harmonic transition-state theory on optB88-vdW//rev-vdW-DF2 run on the reaction SiFI* → SiF* + I* on Co/Si-terminated CoSi2(110) (remark: the same calculation in rev-vdW-DF2 missed its lab check on barriers) finished: log10 of the forward rate coefficient in s⁻¹ at 200 °C = 9.5, log10 of the forward rate coefficient in s⁻¹ at 300 °C = 10.0, log10 of the forward rate coefficient in s⁻¹ at 400 °C = 10.4, common logarithm of the rate constant of the back reaction in s⁻¹ per site, at 300 °C and unit coverages = 6.0
HSE06 ΔSCF run on amorphous Al2O3 on amorphous SiO2, O atom (bonded to 3 Al at 1.76 to 1.92 Å; 2.5 Å from the defect's centre; 3.7 Å into the amorphous Al2O3 from the other interface) at interstitial H (charge -1; 5.4 Å into the amorphous Al2O3 from the interface) in a stack (remark: atoms' shifts narrowly missed their lab check; one small model of the interface; includes a wider rearrangement of the stack; atoms move off their sites) finished: O 1s core-level shift relative to the same atom in the defect-free structure = -1.40 eV